Calculated properties

## structurally amorphous Sc$_{2}$Al, generated by the melt-quench method, ionic motion neglected
r2SCAN + Kubo-Greenwood on PBEsol geometries results
remark: this method missed its lab check on glasses; a learned potential made the glass
resistivity at 0 K: 209 μΩ cm

## Rh [Fm-3m], platinum atoms randomly occupying rhodium lattice sites, concentration of 5.8 per 100 host sites, no thermal vibrations, isotropic average
LDA + Kubo-Greenwood on PBEsol geometries results
remark: the extrapolation to zero broadening is over 20% unsure; may be somewhat high, as the method gives the perfect crystal a resistivity too; spin-orbit coupling, which is left out, would probably raise it
electrical resistivity in the T → 0 limit: 1.2 μΩ cm
residual electrical resistivity normalized by defect concentration: 0.21 μΩ cm per % of sites

## Mo [Im-3m], hafnium atoms randomly occupying molybdenum lattice sites, concentration of 3.0 per 100 host sites, no thermal vibrations, isotropic average
LDA + Kubo-Greenwood on PBEsol geometries results
electrical resistivity in the T → 0 limit: 3.8 μΩ cm
residual electrical resistivity normalized by defect concentration: 1.3 μΩ cm per % of sites

## structurally amorphous LaSi$_{2}$, generated by the melt-quench method, ionic motion neglected
r2SCAN + Kubo-Greenwood on PBEsol geometries results
remark: this method missed its lab check on glasses; such Si-rich glasses come out far too low; a learned potential made the glass
resistivity at 0 K: 264 μΩ cm

## structurally amorphous Ru$_{50}$Mo$_{50}$, generated by the melt-quench method, ionic motion neglected
LDA + Kubo-Greenwood on PBEsol geometries results
remark: the same calculation in r2SCAN missed its lab check on glasses; a learned potential made the glass
resistivity at 0 K: 100 μΩ cm

## Ir [Fm-3m], randomly placed Mg atoms on Ir sites, 2.9 per 100 lattice sites, atoms at rest, averaged over directions
r2SCAN + Kubo-Greenwood on PBEsol geometries results
remark: spin-orbit coupling, which is left out, would probably raise it
electrical resistivity in the T → 0 limit: 11.3 μΩ cm
residual electrical resistivity normalized by defect concentration: 3.9 μΩ cm per % of sites

## structurally amorphous Ti$_{48}$C$_{12}$N$_{40}$, generated by the melt-quench method, ionic motion neglected
r2SCAN + Kubo-Greenwood on PBEsol geometries results
remark: this method missed its lab check on glasses; some light atoms bonded to each other; a learned potential made the glass
resistivity at 0 K: 294 μΩ cm

## CoAl intermetallic [Pm-3m], chemical (antisite) disorder, LRO parameter S = 0.91 (S = 1 ordered, S = 0 random), ferromagnetic starting moments, static lattice, direction-averaged, two-current model with spin channels in parallel
PBEsol + Kubo-Greenwood results
remark: not checked against measurements; spin mixing could raise it; from only two cells; a cell was relaxed with other moments than it ended with
electrical resistivity in the T → 0 limit: 114 μΩ cm